When tetrakis(dimethylamido)hafnium adsorbed on a full inhibitor layer of (dimethylamino)dimethyl(3,3,3-trifluoropropyl)silane (bound by SiMe2(C2H4CF3)(NMe2) → SiC6H13NF3* + CH3*; 1.3 per nm²), less one molecule per cell, on pristine W(110) (1.48 nm² cell, gas at 10 Pa) is calculated with transition-state theory on r²SCAN+rVV10 (remark: not checked against measurements; with estimated vibrations), the log10 of the equilibrium fractional coverage by the intact molecule at 250 °C, ignoring reactions is 0.0. When HfCl4 adsorbed on a full inhibitor layer of 1-hexyne (bound by BuCCH + OH* → C6H9* + H2O; 5.0 per nm²), less one molecule per cell, on amorphous HfO2 with 6.7 OH per nm² (1.19 nm² cell, gas at 10 Pa) is calculated with transition-state theory on ωB97M-V//r²SCAN+rVV10 (remark: not checked against measurements; it binds more strongly between the inhibitors; one patch of a glass that a learned potential made; rates may be too high at low temperature; with estimated vibrations), the log10 of the equilibrium fractional coverage by the intact molecule at 250 °C, ignoring reactions is -6.8. When bis(ethylcyclopentadienyl)ruthenium adsorbed on a full inhibitor layer of octylphosphonic acid (bound by OctPO3H2 → PC8H18O3* + ½ H2; 5.7 per nm²) on pristine Ru(0001) (1.57 nm² cell, gas at 10 Pa) is calculated with transition-state theory on optB88-vdW//r²SCAN+rVV10 (remark: not checked against measurements; with estimated vibrations), the log10 of the equilibrium fractional coverage by the intact molecule at 250 °C, ignoring reactions is -8.9. When bis(ethylcyclopentadienyl)ruthenium adsorbed on a full inhibitor layer of imidazole (bound by imidazole → C3H3N2* + ½ H2; 3.9 per nm²) on bare TiN(100) (1.78 nm² cell, gas at 10 Pa) is calculated with transition-state theory on r²SCAN+rVV10 (remark: not checked against measurements; with estimated vibrations), the log10 of the equilibrium fractional coverage by the intact molecule at 250 °C, ignoring reactions is -6.6. We ran transition-state theory on rev-vdW-DF2//r²SCAN+rVV10 on MoCl5 adsorbed on a full inhibitor layer of (dimethylamino)trimethylsilane (bound by SiMe3(NMe2) → SiC5H14N* + ½ H2; 1.9 per nm²) on pristine Cu(110) (1.08 nm² cell, gas at 10 Pa) (remark: not checked against measurements; the inhibitors move aside, over an unknown barrier; with estimated vibrations) and found that its log10 of the equilibrium fractional coverage by the intact molecule at 400 °C, ignoring reactions is 0.0. When MoF6 adsorbed on a full inhibitor layer of butylphosphonic acid (bound by BuPO3H2 → PC4H10O3* + ½ H2; 5.9 per nm²) on pristine Mo(110) (1.54 nm² cell, gas at 10 Pa) is calculated with transition-state theory on rev-vdW-DF2//r²SCAN+rVV10 (remark: not checked against measurements; each molecule is taken to wait as the bound ion; the adsorbed precursor is ionized, so this holds only at about one per cell; with estimated vibrations), the log10 of the equilibrium fractional coverage by the intact molecule at 400 °C, ignoring reactions is -2.5. We ran transition-state theory on r²SCAN+rVV10 on MoCl5 adsorbed on a full inhibitor layer of aniline (bound by aniline + OH* → C6H6N* + H2O; 4.9 per nm²) on hydroxylated wz-ZnO(0001) slab with a bridging OH surface density of 5.6 nm⁻² (1.44 nm² cell, gas at 10 Pa) (remark: not checked against measurements; the adsorbed precursor is ionized, so this holds only at about one per cell; the polar slab has an unscreened field; with estimated vibrations) and found that its log10 of the equilibrium fractional coverage by the intact molecule at 400 °C, ignoring reactions is -6.2. When MoCl5 adsorbed on a full inhibitor layer of benzoic acid (bound by PhCOOH + OH* → C7H5O2* + H2O; 3.4 per nm²), less one molecule per cell, on OH-terminated amorphous SiO2 (4.1 OH nm⁻²) (1.45 nm² cell, gas at 10 Pa) is calculated with transition-state theory on rev-vdW-DF2//r²SCAN+rVV10 (remark: not checked against measurements; one patch of a glass that a learned potential made; the slab has a lower form; with estimated vibrations), the log10 of the equilibrium fractional coverage by the intact molecule at 400 °C, ignoring reactions is -5.8. When (1,3-cyclohexadiene)(p-cymene)ruthenium adsorbed on amorphous MoO3 surface bearing 4.1 OH groups per square nanometer, a model of the native oxide on Mo metal (1.46 nm² cell, gas at 10 Pa) is calculated with transition-state theory on r²SCAN+rVV10 (remark: not checked against measurements; one patch of a glass that a learned potential made), the log10 of the equilibrium fractional coverage by the intact molecule at 250 °C, ignoring reactions is 0.0. We ran transition-state theory on rev-vdW-DF2//r²SCAN+rVV10 on tetrakis(ethylmethylamido)hafnium adsorbed on Si(100)(2×1) saturated with one OH/H pair per dimer (all OH on one side of the row) (1.18 nm² cell, gas at 10 Pa) (remark: not checked against measurements; crowded by its periodic images) and found that its log10 of the equilibrium fractional coverage by the intact molecule at 250 °C, ignoring reactions is -7.9. We ran transition-state theory on rev-vdW-DF2//r²SCAN+rVV10 on MoCl5 adsorbed on a full inhibitor layer of butanethiol (bound by BuSH → C4H9S* + H*; 4.4 per nm²), less one molecule per cell, on NiSi(010) without adsorbates, in the Pnma convention that takes b as the shortest axis (1.13 nm² cell, gas at 10 Pa) (remark: not checked against measurements; the reference layer relaxed to a lower form; the slab has a lower form; with estimated vibrations) and found that its log10 of the equilibrium fractional coverage by the intact molecule at 400 °C, ignoring reactions is -2.8.